{"formula": "β-Si3N4(0001) with 6.0 NH2 and 6.0 NH per nm²", "case": "reaction N-SiH2Cl* + N → N-SiHCl* + NH (hydrogen abstraction by a radical; following N-H* + SiH2Cl2 → N-SiH2Cl* + HCl; the grafted Si is bonded to one NH of the surface), 1.50 nm² cell", "xc": "r²SCAN+rVV10", "highest occupied level of the slab relative to the vacuum level after the reaction and removal of any gaseous product [eV]": -4.78, "energy of the slab's lowest unoccupied state relative to the vacuum level after reaction and removal of any gas-phase product [eV]": -2.63, "Δμ_z per cell (z outward, surface after the step minus surface before, any gaseous product removed) [e Å]": -0.06}